Calculated properties

## Mg3S2Se (Cm)
vdW-DF2 results
effective mass of electrons: 0.23 m₀